Computed values

Crystal & System & Functional & Remark & log k (base 10, k in s⁻¹) for the surface reaction from the adsorbed state at 250 °C \\
\hline
clean TiN(100) & reaction Mo(cht)(CO)3 → Mo(cht)(CO)2* + CO* (Mo(cht)(CO)3 = tricarbonyl(cycloheptatriene)molybdenum) at a full inhibitor layer of aniline (bound by aniline → C6H6N* + ½ H2; 4.5 per nm²), 1.78 nm² cell, gas at 10 Pa & transition-state theory on optB88-vdW//r²SCAN+rVV10 & not checked against measurements; from a constrained structure, not a true saddle; the inhibitors move aside, over an unknown barrier; with estimated vibrations & -34.7 \\
clean W(110) & reaction [C5H15N2Si]* + Hf(NMe2)4 → NMe2* + [C5H15N2Si]Hf(NMe2)3* (Hf(NMe2)4 = tetrakis(dimethylamido)hafnium) at a full inhibitor layer of tris(dimethylamino)(methyl)silane (bound by SiMe(NMe2)3 → SiC5H15N2* + C2H6N*; 1.3 per nm²), 1.48 nm² cell, gas at 10 Pa & transition-state theory on optB88-vdW//r²SCAN+rVV10 & not checked against measurements; from a constrained structure, not a true saddle; with estimated vibrations & -27.9 \\
OH-terminated amorphous HfO$_{2}$ (6.7 OH nm⁻²) & reaction Hf(NMe2)4 → HfC8H24N4(H)* (in which the surface's O-H bond parts, with what it took from the surface in brackets; Hf(NMe2)4 = tetrakis(dimethylamido)hafnium) at a full inhibitor layer of FC6H4NH2 (bound by FC6H4NH2 + OH* → C6H5NF* + H2O; 3.3 per nm²), 1.19 nm² cell, gas at 10 Pa & transition-state theory on rev-vdW-DF2//r²SCAN+rVV10 & not checked against measurements; one patch of a glass that a learned potential made; with estimated vibrations & 4.6 \\
clean Ru(0001) & reaction [C4H9S]* + Al(iBu)3 → iBu* + [C4H9S]Al(iBu)2 (Al(iBu)3 = triisobutylaluminium) at a full inhibitor layer of butanethiol (bound by BuSH → C4H9S* + ½ H2; 5.7 per nm²), 1.57 nm² cell, gas at 10 Pa & transition-state theory on rev-vdW-DF2//r²SCAN+rVV10 & not checked against measurements; a surface atom is drawn up, over an unknown barrier; an inhibitor lifts off the surface, over an unknown barrier; from a constrained structure, not a true saddle; with estimated vibrations & -38.1 \\